{"formula": "CuAuS", "sg": "I4/mmm", "case": "no spin", "xc": "DFT-HSE06", "enthalpy of formation [eV atom⁻¹]": -0.14}
{"formula": "LuIrS", "sg": "F-43m", "xc": "vdW-DF3-opt2", "mean atomic volume [Å³/atom]": 19.4}
{"formula": "intermetallic TmAg4Zn", "sg": "R3m, rhombohedral", "xc": "DFT-r2SCAN", "remark": "4f levels left out", "calculated E_gap [eV]": 0.00}
{"formula": "potassium arsenide (KAs)", "sg": "P212121, orthorhombic", "experiment": "formation enthalpy = -102.9 kJ/mol (298 K)", "xc": "DFT-r2SCAN", "enthalpy of formation [eV atom⁻¹]": -0.59}